[r²SCAN] CdSeSnTe [R3m]: near-Fermi-level density of states (DOS, window half-width ≈ 0.2 eV) = 0.125 states/eV per atom
[LDA] SnSiS2Te2 [Pm]: near-Fermi-level density of states (DOS, window half-width ≈ 0.2 eV) = 0.375 states/eV per atom
[optB88-vdW] Si2WZr [Pmc21], (0 1 0) face, 10.0 Å film: near-Fermi-level density of states (DOS, window half-width ≈ 0.2 eV) = 0.556 states/eV per atom
[PBE] HfN4Nb2Ta [P3m1], (11-20) face, 7.5 Å film: near-Fermi-level density of states (DOS, window half-width ≈ 0.2 eV) = 0.613 states/eV per atom
[PBEsol] NbRu2Ti [Fm-3m] (remark: doubtful): near-Fermi-level density of states (DOS, window half-width ≈ 0.2 eV) = 0.838 states/eV per atom
[PBE] fcc cobalt, (1 1 0) face, 10.0 Å film: near-Fermi-level density of states (DOS, window half-width ≈ 0.2 eV) = 1.159 states/eV per atom, near-EF spin polarization = -75.94 %, maximum site-projected spin moment = 1.835 μ_B
[PBEsol] AgAl [R-3m], (11-20) face, 5.8 Å film: near-Fermi-level density of states (DOS, window half-width ≈ 0.2 eV) = 0.322 states/eV per atom
[PBEsol] NiAs-type PtSn: near-Fermi-level density of states (DOS, window half-width ≈ 0.2 eV) = 0.367 states/eV per atom, average Fermi velocity = 9.879 10⁵ m/s
[PBEsol] B2 CoTi, (1 1 0) face, 12.7 Å film: near-Fermi-level density of states (DOS, window half-width ≈ 0.2 eV) = 0.895 states/eV per atom, near-EF spin polarization = 23.28 %, maximum site-projected spin moment = 0.805 μ_B
[r²SCAN] C4Hf3Nb [R-3m], (11-20) face, 8.1 Å film: near-Fermi-level density of states (DOS, window half-width ≈ 0.2 eV) = 0.275 states/eV per atom
[PBE] Be2GaTi3 [P-3m1], (10-10) face, 3.7 Å film: near-Fermi-level density of states (DOS, window half-width ≈ 0.2 eV) = 1.179 states/eV per atom
[PBE] Ag2Au3In3Pd4 [Imm2], (0 1 0) face, 12.6 Å film (remark: doubtful): near-Fermi-level density of states (DOS, window half-width ≈ 0.2 eV) = 0.441 states/eV per atom